With ωB97X-D3(BJ), we obtain for gaseous Ru(NH2NH)Cl(CO)3 a dipole moment of 3.69 D.

With binary-encounter-Bethe (BEB) theory on G0W0 levels//ωB97X-D3(BJ), we obtain for gaseous GaMe3(OH2) (name: aquatrimethylgallium) (remark: not checked against measurements) an electron energy at the peak of the ionization cross section of 74 eV.

With r2SCAN with HSE06 band edges, we obtain for Rh on Ca's site in CaF2 (Fm-3m) (remark: a further charge may be stable; a charge may not be stable) a lowest stable charge of -5 e.

With RPBE//rev-vdW-DF2, we obtain for AlH(CH3)2* dissociation to Al(CH3)2* + H* on the (110) face of Al-terminated Al3Ti carrying 3.6 CH3CH(CH3)O per nm² (1.4 nm² cell) (remark: the layer rearranges into a higher form than its reference, and a lower one may exist; the barrier may be too low, as DFT didn't follow the whole path; it binds differently on the clean surface) an energy of the transition state less that on the clean surface, both relative to the gas of 1.92 eV.

Calculations on N substituting for P at the P core of a 30° Shockley partial in boron phosphide (F-43m) (Burgers vector 1/6⟨112⟩, line along ⟨110⟩, glide plane (111), core structure: glide set, with its core atoms paired along the line, one defect per 12.8 Å of line) with HSE06 on r2SCAN geometries (remark: not checked against measurements; includes the potential of a charged line, which depends on the cell) yield a transition level above the bulk valence band (0/-1, at the core) of 0.83 eV and a transition level above the bulk valence band (-1/-2, at the core) of 1.09 eV.

Calculations on H interstitial near the amorphous La2O3/amorphous HfO2 interface (3.8 Å into the amorphous HfO2 from interface 1, bonded to 1 O at charge +1, bonded to 2 Hf + 2 La at charge -1) with HSE06 (remark: one site in one model; its depth differs with its charge; this method missed its lab check) yield a transition level above valence band of amorphous La2O3 (+1/-1) of 3.01 eV, a transition level below conduction band of amorphous La2O3 (+1/-1) of 1.71 eV, a transition level above valence band of amorphous HfO2 (+1/-1) of 3.69 eV and a transition level below conduction band of amorphous HfO2 (+1/-1) of 1.87 eV.

With rev-vdW-DF2, we obtain for fluorine loss from adsorbed SiFI3 (SiFI3* → SiI3* + F*) on the Mo/Si-terminated (110) slab of tetragonal MoSi2 (remark: not checked against measurements) a reaction energy (each species adsorbed separately) of 0.28 eV.

Calculations on AlH(CH3)I adsorbed on θ-CuAl2(101) (Al/Cu-terminated) with rev-vdW-DF2 yield a shortest bond from adsorbate Al to surface Cu of 2.37 Å, a shortest bond from adsorbate Al to surface Al of 2.78 Å, a shortest bond from adsorbate H to surface Al of 1.82 Å, a shortest bond from adsorbate I to surface Al of 2.75 Å, a shortest bond from adsorbate I to surface Cu of 3.04 Å and a Al-C bond length within the adsorbate of 1.96 Å.

Calculations on beryllium diffusing by the vacancy mechanism in titanium monocarbide (Fm-3m) (on C's site, paired with a vacancy of C) with r2SCAN yield a magnetic moment of Be (in the lowest state) of 0 μB, a relaxation volume (in the lowest state) of 10.1 Å³, a shortest Be-C distance (in the lowest state) of 1.78 Å and a shortest Be-Ti distance (in the lowest state) of 2.12 Å.

With harmonic transition-state theory on optB88-vdW//rev-vdW-DF2, we obtain for the reaction Pt(CH3)3(Cp)* + H* → Pt(CH3)2(Cp)* + CH4* on Si-terminated PtSi(011) (axes b < a < c) precovered with 2.5 H per nm² (1.58 nm² cell) (remark: the same calculation in rev-vdW-DF2 missed its lab check on clean surfaces' barriers; may be too fast, as any rise to the separated fragments isn't counted) a log10 of the forward rate constant in s⁻¹ (200 °C, per site at unit coverages) of 2.6, a log10 of the forward rate constant in s⁻¹ (300 °C, per site at unit coverages) of 4.3 and a log10 of the forward rate constant in s⁻¹ (400 °C, per site at unit coverages) of 5.5.

Calculations on the first transition state in the aqueous cleavage of the Ge-O bond of Ge(OH)F2-OSiH3 (a cluster model of SiGe's oxide) by F⁻ (3 further explicit waters, etchant at 1 mol/L, associative path; at this point: Ge-O forms) with ωB97M-V/SMD//B3LYP-D4 yield a Ge-O Wiberg bond order (bond to the leaving group) of 0.79, an intrinsic atomic orbital charge on the central Ge of 1.90 e and an intrinsic atomic orbital charge on the leaving O of -0.97 e.

Calculations on the Nb(Hf)-F(i) associate in baddeleyite-type hafnia (charge -2, spin 1, about C1 symmetry, nucleus: Nb with 7 O at 2.07 to 2.33 Å, part of the defect and with the most spin) with PBEsol on HSE06 geometries yield a net spin on the atom (in its Voronoi cell) of 1.304 electrons.

With r2SCAN+rVV10, we obtain for the reaction O-AlBr2* + H2O → O-AlBr(OH)* + HBr (co-reactant's ligand exchange; following O-H* + AlBr3 → O-AlBr2* + HBr; the grafted Al is bonded to one O and two OH of the surface) on hydroxyl-terminated α-Al2O3(0001), 15.3 bridging OH per nm² (1.37 nm² cell) a zero-point correction to the adsorption energy before reaction of 0.09 eV.

Calculations on an O atom (bonded to 3 In; 3.72 Å from the defect) at interstitial H (charge +1; as a hydroxyl; nearest metals In at 2.8 Å, In at 2.9 Å, In at 2.9 Å, In at 3.0 Å and In at 3.0 Å) in amorphous mixed oxide of indium, gallium and zinc in the atomic proportions 10:1:1 with LAK on r2SCAN geometries (remark: such values missed their lab check; a learned potential made the glass; includes a lasting rearrangement of the glass) yield a quadrupole coupling C_Q of ¹⁷O of 4.50 MHz.

With PBEsol, we obtain for Ca-substituted Zn0.67Mg0.33O in the rocksalt structure (Ca cation-site fraction 4.17%) (stress-free, one quasi-random Zn30Mg16Ca2O48 cell) (remark: the same calculation in r2SCAN+rVV10 missed its lab check) an energy relative to the wurtzite phase of 54.7 meV per formula unit.

Calculations on the ligand transfer F* + HfCl4 → Cl* + HfFCl3, which hands Cl to a top Si atom (originally bonded to 3 O and 1 F) on alpha-cristobalite SiO2 (101) surface bearing 4.9 F per square nanometre (1.63 nm² cell) with transition-state theory on rev-vdW-DF2//r2SCAN+rVV10 (remark: r2SCAN+rVV10 missed its lab check on barriers; a higher saddle may lie on the way) yield a log10 of the rate of crossing the barrier in s⁻¹ (from the gas at 1 Torr, per free site, 150 °C) of -8.9, a log10 of the rate of crossing the barrier in s⁻¹ (from the gas at 1 Torr, per free site, 250 °C) of -7.1, a log10 of the rate of crossing the barrier in s⁻¹ (from the gas at 1 Torr, per free site, 350 °C) of -6.0, a log10 of the rate constant of crossing the barrier in s⁻¹ (from the adsorbed state, 150 °C) of -0.1, a log10 of the rate constant of crossing the barrier in s⁻¹ (from the adsorbed state, 250 °C) of 2.2 and a log10 of the rate constant of crossing the barrier in s⁻¹ (from the adsorbed state, 350 °C) of 3.7.